formula, case, method, remark, assigned motion's contribution to the vibrational band [%]
"hydroxylated hexagonal La2O3(0001), with 10.0 OH per nm²", "band of the antisymmetric La-O stretch of O bonded to three La and Mo (mixed with the bend of OH bonded to three La; skeletal bend at Mo bonded to Cl and four O; one mode per cell) at the reacting site after the step O-H* + MoO2Cl2 → O-MoO2Cl* + HCl, 1.2 nm² cell", r²SCAN+rVV10, "one of several forms of this termination; the product may have lower forms; less sure, as it couples to atoms that were held", 31
amorphous HfO2 with 6.7 OH per nm², "band of the torsion of OH bonded to Hf (mixed with the antisymmetric Hf-O stretch of OH bonded to two Hf; the lower in wavenumber of 2 such; one mode per cell), 1.2 nm² cell", r²SCAN+rVV10, "one small patch, and a learned potential made the glass; less sure, as it couples to atoms that were held", 45
otherwise clean Si(111)-2×2 with adatoms, "band of the bend of GeH bonded to three Si (mixed with the bend of SiH bonded to four Si; 2 modes per cell) at the reacting site before the step H* + H* → H2(g) (at an adatom and the nearest rest atom (Si-H and Ge-H)), lateral cell size 1.5 nm²", r²SCAN+rVV10, -, 76
hydroxylated (101) face of α-cristobalite SiO2 with 4.9 OH nm⁻² present as single silanols, "band of the scissor of CH2 bonded to C and N (mixed with the antisymmetric deformation of CH3 bonded to C; one mode per cell) at the reacting site before the step O-Hf(NEtMe)(OH)2* + H2O → O-Hf(OH)3* + HNEtMe (earlier: Hf(NEtMe)4 binds at O-H and loses NEtMe as HNEtMe, then H2O replaces the grafted group's NEtMe with OH, releasing HNEtMe (twice)), lateral cell size 1.6 nm²", r²SCAN+rVV10, -, 53
(0001) face of beta-Si3N4 carrying 6.0 NH2 sites and 6.0 NH sites per nm², "band of the rock of CH3 bonded to C (the higher in wavenumber of 2 such; 2 modes per cell) at the reacting site after the step Ru(dmbd)(CO)3 → Ru(dmbd)(CO)2* + CO (dmbd = 2,3-dimethylbutadiene), lateral cell size 1.5 nm²", r²SCAN+rVV10, the product may have lower forms, 68
pristine Ru(0001) slab, "band of the rock of CH3 bonded to Ru and Si (mixed with the rock of CH3 bonded to Si; the highest in wavenumber of 3 such; one mode per cell) at the reacting site after the step SiHMe3 → SiMe3* + H*, lateral cell size 1.0 nm²", r²SCAN+rVV10, the product may have lower forms, 42
"Si0.5Ge0.5(100), with OH on each dimer's Si and H on its Ge, on alternate sides of the row", "band of the torsion of CH3 bonded to N (mixed with the skeletal bend at Hf bonded to three N and O; 2 modes per cell) at the reacting site after the step O-H* + Hf(NMe2)4 → O-Hf(NMe2)3* + HNMe2, lateral cell size 1.2 nm²", r²SCAN+rVV10, one random arrangement of the alloy; the product may have lower forms, 51
pristine Mo(110) slab, "band of the rock of CH3 bonded to C (mixed with the skeletal bend at CH bonded to two C and N; the 7th highest in wavenumber of 8 such; one mode per cell) at the reacting site after the step SiH3(NiPr2) → SiH3* + NiPr2*, lateral cell size 1.1 nm²", r²SCAN+rVV10, the product may have lower forms, 45
pristine Rh(111) slab, "band of the antisymmetric deformation of CH3 bonded to Al (mixed with the antisymmetric deformation of CH3 bonded to Al and Rh; 2 modes per cell) at the reacting site before the step Cl* + AlMe2* → AlMe2Cl (earlier: AlMe2Cl monomer dissociates at its bond to Cl), lateral cell size 1.0 nm²", r²SCAN+rVV10, -, 76
"hydroxylated MgO(111), with 13.1 bridging OH per nm²", "band of the rock of CH3 bonded to N (the highest in wavenumber of 3 such; 3 modes per cell) at the reacting site after the step O-H* + Hf(NMe2)4 → O-Hf(NMe2)3* + HNMe2, lateral cell size 0.9 nm²", r²SCAN+rVV10, the product may have lower forms, 73
"(NH2 + H)/AlN(10-10) at full coverage (one NH2 atop each surface Al, one H atop each surface N)", "band of the symmetric Hf-N stretch of NH2 bonded to Hf (one mode per cell) at the reacting site after the step N-H* + N-Hf(NH2)3* → (N)2Hf(NH2)2* + NH3 (earlier: HfCl4 binds at N-H and loses Cl as HCl, then NH3 replaces the grafted group's Cl with NH2, releasing HCl (three times)), lateral cell size 0.9 nm²", r²SCAN+rVV10, "the product may have lower forms; less sure, as it couples to atoms that were held", 54
"hydroxylated α-Al2O3(0001), with 15.3 bridging OH per nm²", "band of the Ru-C stretch of C bonded to O and Ru (one mode per cell) at the reacting site after the step Ru(dmbd)(CO)3 → Ru(dmbd)(CO)2* + CO (dmbd = 2,3-dimethylbutadiene), 1.4 nm² cell", r²SCAN+rVV10, "the product may have lower forms; less sure, as it couples to atoms that were held", 39